r²SCAN predicts that Ca2Al2SiO7 (space group P21, #4) has an electron effective mass for density of states calculations of 0.48 mₑ, a CB effective density of states at 300 K of 8.3e+18 per cm³, an energy separation between the two lowest conduction bands of 1.59 eV, an effective mass of holes of 4.5 mₑ, a hole DOS mass mdh of 4.7 mₑ and a NV (300 K) of 2.6e+20 per cm³.